Simulation summary

Calculations on ZnAg3(0001) (space group P63/mmc, no. 194) (slab thickness = 6.9 Å) with r2SCAN yield an avg. NN distance r_NN of 2.838 Å, a z_max − z_min of the slab's atomic positions of 4.773 Å and a shortest nearest-neighbor distance of 2.831 Å. Calculations on a neutral Y-on-Sc antisite (YSc) in YScAlN3 (space group P3m1, no. 156) (calculated in a cell of 24 atoms) with PBE yield an average nearest-neighbor outward relaxation at the defect site of 0.063 Å and a maximum host-atom displacement of 0.084 Å.